ωB97M(2)//PBE0-D3(BJ) predicts that the gas-phase reaction Hf(NMe2)4 + NH3 → Hf(NH2)(NMe2)3 + HNMe2 (remark: not checked against measurements) has a molar enthalpy of reaction, Δ_rH_m, at 298 K of 7.9 kJ/mol.
r2SCAN+rVV10//PBE0-D3(BJ) gives the gas-phase reaction SiH3I → SiH2I + H (remark: not checked against measurements) a 298 K enthalpy of reaction of 355.3 kJ/mol.
r2SCAN-D4//PBE0-D3(BJ) gives the gas-phase reaction SiH3Me + NH3 → SiH3(NH2) + CH4 a molar enthalpy of reaction, Δ_rH_m, at 298 K of -46.8 kJ/mol.
ωB97M-V//PBE0-D3(BJ) gives the gas-phase reaction Sn(OEt)4 + HF → SnF(OEt)3 + EtOH (remark: not checked against measurements) a molar enthalpy of reaction, Δ_rH_m, at 298 K of -28.7 kJ/mol, a Gibbs free energy of reaction at 298 K and 1 bar of -42 kJ/mol, a Gibbs free energy of reaction at 500 K and 1 bar of -52 kJ/mol and a Gibbs free energy of reaction at 700 K and 1 bar of -63 kJ/mol.
r2SCAN-D4//PBE0-D3(BJ) gives the gas-phase reaction Ca(NMe2)2 → CaH(NMe2) + MeN=CH2 (remark: not checked against measurements) a molar enthalpy of reaction, Δ_rH_m, at 298 K of 170.8 kJ/mol.
CCSD(T)//PBE0-D3(BJ) predicts that the gas-phase reaction Zr(NMe2)(OMe)3 → ZrH(OMe)3 + MeN=CH2 (remark: not checked against measurements) has a molar enthalpy of reaction, Δ_rH_m, at 298 K of 184.6 kJ/mol.
PBE0-D3(BJ)//ωB97X-D3(BJ) gives the gas-phase abstraction MoO2Cl2 + SiCl3 → MoO2Cl + SiCl4 (remark: the same calculation in ωB97M-V missed its lab check on transition metals' reaction enthalpies) a H(products) − H(reactants) at 298 K of -34.6 kJ/mol.
PW6B95-D3(BJ)//ωB97X-D3(BJ) predicts that the gas-phase reaction WF6 + Si(OH)2(OSiH3)2 → W(OSi(OH)(OSiH3)2)F5 + HF (second reactant: a molecular model of a geminal silanol; surface modeled: silica) (remark: not checked against measurements) has a H(products) − H(reactants) at 298 K of -22.9 kJ/mol.